When a vacuum-separated HfO2 (110) slab containing 6 cation planes and constructed from the tetragonal structure (space group P42/nmc) (indexed on a 3.6 × 3.6 × 5.2 Å cell, with 1 HF taken up on each face per 26 Å² cell) is calculated with r²SCAN+rVV10 (remark: not checked against measurements), the parent bulk phase energy with the monoclinic (P21/c) bulk set to zero is 127.8 meV per cation. We ran PBEsol on r²SCAN+rVV10 geometries on a free-standing ZrO2 slab (parent phase: polar orthorhombic Pca21, orientation: (001), cation layers: 12) (polar axis c, bare, faces named by its polarization as cut) (remark: not checked against measurements) and found that its parent bulk phase energy with the monoclinic (P21/c) bulk set to zero is 52.3 meV per cation.